{"compound": "MoCr4Ga", "space_group": "F-43m", "method": "r2SCAN", "net moment [μB/atom]": 0.00}
{"compound": "CaAuZnAl2", "space_group": "Imm2", "method": "r2SCAN", "unscreened plasma energy of free electrons [eV]": 6.32, "least unscreened plasma energy over polarisations [eV]": 5.87, "lowest plasmon [eV]": 11.71, "plasmonic quality −ε1/ε2 at 633 nm": 0.48, "sunlight absorbed by an opaque piece [%]": 33, "daylight through a 10 nm film [%]": 29}
{"compound": "trigonal RuNiAcO6", "space_group": "P312", "method": "r2SCAN+U", "mean Bader charge (Ni) [e]": 1.57, "mean Bader charge (Ac) [e]": 2.42, "mean Bader charge (Ru) [e]": 2.14, "mean Bader charge (O) [e]": -1.02}
{"compound": "SrRhNpO6", "space_group": "P-31c", "method": "r2SCAN", "electrons per atom (filled shells, Rh 4d)": 7.1, "band centre from the valence band top (filled shells, Rh 4d) [eV]": -2.75, "electrons per atom (filled shells, Np 6d)": 1.7, "band centre from the valence band top (filled shells, Np 6d) [eV]": -4.72, "electrons per atom (filled shells, Np 5f)": 3.5, "band centre from the valence band top (filled shells, Np 5f) [eV]": -2.72}
{"compound": "orthorhombic Sn5Ag6Ca3", "space_group": "Immm", "method": "r2SCAN", "colour CIELAB (L*)": 80, "colour CIELAB (a*)": -3, "colour CIELAB (b*)": 2, "colour CIELAB (C*)": 4}
{"compound": "La2FeNiSi4", "space_group": "Amm2", "method": "r2SCAN", "states at the Fermi level [per eV per atom]": 0.54}
{"compound": "RuZnP", "space_group": "Pnma", "method": "r2SCAN", "interband ε2 (3 eV)": 16, "interband ε2 (5 eV)": 11}
{"compound": "NaAuNpTe3", "space_group": "Cmcm", "method": "r2SCAN+rVV10 shifted to the HSE06 gap", "calculated onset above band gap [eV]": 0.58, "onset of direct absorption at 10 per μm [eV]": 1.49, "direct absorption at 589 nm [per μm]": 18, "efficiency of an ideal solar cell 0.5 μm thick by direct absorption [%]": 16.3}
{"compound": "cubic Ru3W", "space_group": "Pm-3m", "system": "Mössbauer hyperfine parameters of 99Ru", "method": "r2SCAN", "isomer shift against Ru metal (Ru) [mm/s]": 0.04, "quadrupole coupling (Ru) [mm/s]": 0.06, "field gradient Vzz (Ru) [×10²¹ V/m²]": 0.74, "field gradient's asymmetry (Ru)": 0.00}
{"compound": "monoclinic C7H3Br2N", "space_group": "C2/m", "method": "r2SCAN+rVV10", "hole mass (at 19° from [101]) [m_e]": 5.2, "hole mass (along b) [m_e]": 6.7, "hole mass (at 20° from c) [m_e]": 9.8}
{"compound": "Rb2Mg3F8", "space_group": "C2/m", "method": "r2SCAN", "field gradient Vzz (Rb) [×10²¹ V/m²]": -8.59, "field gradient's asymmetry (Rb)": 0.35, "quadrupole coupling size (Rb) [MHz]": 27.7, "highest NQR line (Rb) [MHz]": 14.1}
{"compound": "triclinic C12H8Cl2N2O4S", "space_group": "P-1", "method": "r2SCAN+rVV10", "electron mass (at 2° from a) [m_e]": 6.7}
{"compound": "SrLaRh2Ga4", "space_group": "Amm2", "method": "r2SCAN", "volume [Å³/atom]": 20.5}
{"compound": "Mg3NpZr2N6", "space_group": "C2/m", "method": "r2SCAN", "net moment [μB/atom]": 0.00}
{"compound": "monoclinic Zr2NpK2S6", "space_group": "C2/m", "method": "r2SCAN+rVV10", "resistivity times mean free path along worst axis [×10⁻¹⁶ Ω m²]": 310}
{"compound": "TiNb2Zn", "space_group": "P4mm", "method": "r2SCAN", "absorption of a small sphere in water (400 to 700 nm) [μm²/μm³]": 13, "absorption of a small sphere in water (700 to 1350 nm) [μm²/μm³]": 4.3}
{"compound": "trigonal BiCaCsCl6", "space_group": "P312", "method": "r2SCAN+rVV10", "quadrupole coupling size (Ca) [MHz]": 0.131, "highest NQR line (Ca) [MHz]": 0.028, "field gradient Vzz (Bi) [×10²¹ V/m²]": 0.011, "field gradient's asymmetry (Bi)": 0.00, "quadrupole coupling size (Bi) [MHz]": 0.110, "highest NQR line (Bi) [MHz]": 0.018}
{"compound": "monoclinic IrRb4O4", "space_group": "C2/m", "method": "r2SCAN", "largest spin moment within a sphere [μB]": 1.17}
{"compound": "rhombohedral Ta3C", "space_group": "R-3m", "method": "r2SCAN", "mean interband ε2 from 800 to 2500 nm": 44}
{"compound": "monoclinic BiGdSrRaO6", "space_group": "C2/c", "method": "r2SCAN", "energy of formation [eV/atom]": -2.57}
{"compound": "tetragonal Y5BTe4", "space_group": "I4", "method": "r2SCAN+rVV10", "permittivity at 633 nm (ε1)": 5.4, "permittivity at 633 nm (ε2)": 5.8}
{"compound": "rhombohedral ScTl2RbBr6", "space_group": "R-3", "method": "r2SCAN+rVV10", "quadrupole coupling size (Br) [MHz]": 72.4, "highest NQR line (Br) [MHz]": 37.8}
{"compound": "triclinic C32H26O2", "space_group": "P-1", "method": "r2SCAN+rVV10", "field gradient Vzz (O) [×10²¹ V/m²]": 17.2, "field gradient's asymmetry (O)": 0.68, "quadrupole coupling size (O) [MHz]": 10.6, "highest NQR line (O) [MHz]": 2.96}
{"compound": "orthorhombic GaFeV6", "space_group": "Amm2", "method": "r2SCAN", "energy of formation [eV/atom]": -0.11}